Computed values

| Crystal | Space group | Functional | Remark | Result |
|---|---|---|---|---|
| dolerophanite (Cu2O(SO4)) | - | DFT-r2SCAN | - | S–O nearest-neighbor distance 1.46 angstrom; Cu–O nearest-neighbor distance 1.88 angstrom |
| hexagonal scandium palladium silicide Sc2PdSi3 | No. 191 | DFT-r2SCAN | - | minimum Si–Si interatomic distance 2.29 angstrom; Pd–Si nearest-neighbor distance 2.32 angstrom; Sc–Si nearest-neighbor distance 2.96 angstrom; Sc–Pd nearest-neighbor distance 2.97 angstrom |
| monoclinic iron cobalt phosphide Fe3CoP4 | No. 6 | DFT-r2SCAN | metallic, and in good metals electrons carry most of the heat | ratio of bulk modulus to shear modulus 1.31; longitudinal acoustic velocity 7.64 km/s; transverse wave speed c_T 4.69 km/s; mean acoustic wave velocity 5.18 km/s; Debye temp. 688 K; minimum lattice thermal conductivity 1.9 W/m-K |
| hexagonal Ba3Ta6Si4O26 | No. 189 | DFT-r2SCAN | - | elastic modulus c11 260 GPa; elastic modulus c12 89.7 GPa; elastic modulus c13 19.2 GPa; elastic modulus c33 238 GPa; elastic modulus c44 64.8 GPa |
| tetragonal HoAu4 intermetallic | No. 87 | DFT-r2SCAN | - | rigidity modulus 31.7 GPa; Young's modulus E 87.9 GPa; Poisson's ratio 0.39; calculated density 16.8 g/cc; inverse volume compressibility 130 GPa; elastic anisotropy index Aᵁ 1.4 |
| monoclinic CaPdZn intermetallic | No. 12 | DFT-r2SCAN | - | ρλ along the worst axis 20.2 ×10⁻¹⁶ Ω m² |
| monoclinic AgSO3F | No. 12 | r2SCAN+rVV10 | - | in-plane effective electron mass m*_e,∥ 0.57 m_0; electron effective mass m_n* (density of states) 0.55 m_0; effective density of states in the conduction band at room temperature 1e+19 per cm³; energy offset of the second conduction band from the first 2.48 eV; hole mass 4.4 m_0; effective mass of holes within the layers 3.1 m_0 |
| monoclinic Cu2(PO4)(OH) | No. 14 | DFT-r2SCAN | - | magnetic moment 0.00 μB/atom |